We ran r²SCAN on Hf_Zn-doped Zn₂SnO₄ (P₄₁₂₂) at 6.25% site fraction, 1.5×10²¹ Hf/cm³ (periodically repeated neutral dopants, site with 6 O neighbors and point symmetry 2, r2SCAN lattice constants of the pristine host, no SOC) (remark: not checked against measurements; another form is close in energy, and other methods may prefer it) and found that its number of free electrons per dopant is 2.

We ran TASK on r2SCAN geometries on Ce-doped MgZnO₂ (Pmc2₁) with 3.12% of the Zn sites replaced by Ce (6.6×10²⁰ cm⁻³) (ordered alloy, neutral dopants in a periodic supercell, undoped r2SCAN lattice parameters, without SOC) (remark: not checked against measurements; one dopant per cell can't show mixed charge states) and found that its number of free electrons per dopant is 1.

We ran HSE06 on r2SCAN geometries on Ce_Zn-doped Zn₂SnO₄ (P₄₁₂₂) at 6.25% site fraction, 1.5×10²¹ Ce/cm³ (periodically repeated neutral dopants, site with 4 O neighbors and point symmetry 2, r2SCAN lattice constants of the pristine host, no SOC) (remark: not checked against measurements; one dopant per cell can't show mixed charge states) and found that its number of free electrons per dopant is 1.

We ran TASK on r2SCAN geometries on ZnTe (F-43m) with Cl on 3.12% of the Te sites (5.6×10²⁰ cm⁻³) (periodic array of neutral dopants, at the undoped r2SCAN+rVV10 lattice, no spin-orbit coupling) (remark: not checked against measurements; one dopant per cell can't show mixed charge states) and found that its number of free electrons per dopant is 1.

When Zn2SnO4 (P4122) with Sb on 6.25% of the Zn sites (1.5×10²¹ cm⁻³) (periodic array of neutral dopants, site beside 4 O, at the undoped r2SCAN lattice, site symmetry 2, no spin-orbit coupling) is calculated with TASK on r2SCAN geometries (remark: not checked against measurements; one dopant per cell can't show mixed charge states), the number of free electrons per dopant is 1.

When Cl-doped wurtzite CdS (P6₃mc) with Cl on 1.39% of the S sites (2.8×10²⁰ cm⁻³) (periodic dopant array, charge state q = 0, cell fixed to the undoped r2SCAN+rVV10 lattice, no SOC) is calculated with r²SCAN (remark: not checked against measurements), the number of free electrons per dopant is 1.

We ran LAK on r2SCAN geometries on wurtzite CdS (P6₃mc) containing 1.2×10²¹ cm⁻³ of Br on the S site (6.25% substitution) (periodic dopant array, charge state q = 0, cell fixed to the undoped r2SCAN+rVV10 lattice, no SOC) (remark: not checked against measurements) and found that its number of free electrons per dopant is 1.

When anatase TiO2 (I41/amd) with H on 3.12% of the O sites (1.8×10²¹ cm⁻³) (periodic array of neutral dopants, at the undoped r2SCAN lattice, no spin-orbit coupling) is calculated with TASK on r2SCAN geometries (remark: not checked against measurements), the number of free electrons per dopant is 1.